First-principles data

## FeMn2B2 (P4/mbm, No. 127)
PBEsol+SOC results
total magnetic moment per atom: 0.9 μB per atom

## TaNb2WC4 (R3m)
r2SCAN meta-GGA results
average volume per atom: 11 Å³/atom

## CoBaSi2(100) surface (Pmmn, No. 59), 7.7 Å thick
r2SCAN meta-GGA results
surface energy σ: 1.1 J m⁻²

## Zr4TaS10 (C2/m), sheet, 1 layer
r²SCAN+D3(BJ) results
avg. NN distance r_NN: 2.524 Å
height difference Δz between the highest and lowest atoms: 2.960 Å
length of lattice vector a: 3.606 Å
length of lattice vector b: 31.34 Å